Within r2SCAN, an O atom (bonded to 1 Ga and 2 Zn; 3.81 Å from the defect) at interstitial H (charge -1; as a hydroxyl; nearest metals Zn at 2.5 Å, In at 2.6 Å, Zn at 2.6 Å, In at 3.0 Å and Zn at 3.0 Å) in a-InGaZnO4 at a low density of 4.75 g/cm³ (remark: not checked against measurements; a learned potential made the glass; it may ionize in a larger cell; metals trap two of the electrons, and in HSE06 such forms are almost never as stable as charge +1; without the cell's charged background, about 0.2 eV higher per unit of positive charge; with the core hole its sign may differ) is found to have an initial-state O 1s binding-energy shift (relative to its element's mean in the defect-free film) of 0.01 eV and an initial-state O 1s binding-energy shift (relative to the same atom without the defect) of 0.23 eV.